First-principles data

[DFT-r2SCAN] interstitial W in amorphous LaAlO3, charge state q = +4, arithmetic mean over cells (remark: a learned potential made the glass): Bader atomic charge of W at the TS of the hop = 2.08 e, total spin moment at the transition state (TS) of the hop = 1 Bohr magnetons, distance between W and the closest neighboring atom in the activated state of migration = 1.77 angstrom, elastic strain energy of the glass network at the migration transition state = 13.39 eV
[DFT-r2SCAN] orthorhombic Hf0.5Zr0.5O2 film between (001)-oriented tungsten electrodes, with 6.0 extra oxygen atoms per square nanometer, W atom (bonded to 1 C at 1.92 Å, 2 O at 2.00 to 2.15 Å and 5 W at 2.71 to 3.40 Å; bonded to the added C; 0.3 Å outside the electrode's outer plane that the polarization points towards) at C on O's site (in the electrode's outer plane that the polarization points towards) in a stack (remark: one small model of the interface; the stack has a lower, rebuilt form; atoms move off their sites): ground-state net Bader charge on the tungsten atom = 1.16 e
[r²SCAN on r²SCAN+rVV10 geometries] (110) surface of tungsten with a 2×1 superstructure of oxygen in threefold hollows at half-monolayer coverage, surface W atom (bonded to O and 10 W, and to C of the adsorbate; 1.1 Å below the adsorbate-free surface's top heavy atom) beside reacted HCOOH (split into CH2O (on W) and O (on W)), areal coverage of 0.88 per square nanometer (remark: other products may be lower): net Bader charge of the tungsten atom in the ground state = 0.60 e, final-state partial charge on W from Bader analysis, including the charge of the core hole = 0.01 e
[DFT-r2SCAN] an extra W atom in organosilicate glass (SiCOH) with two methyl groups to three Si, charge 0, mean over cells (remark: the glass is a bond-switching model; an electronic state is unsure; a saddle is unconfirmed; charge or spin leaves the guest in some cells): Bader atomic charge of W at the TS of the hop = 1.31 e, total spin moment at the transition state (TS) of the hop = 1.5 Bohr magnetons, distance between W and the closest neighboring atom in the activated state of migration = 1.69 angstrom, elastic strain energy of the glass network at the migration transition state = 12.88 eV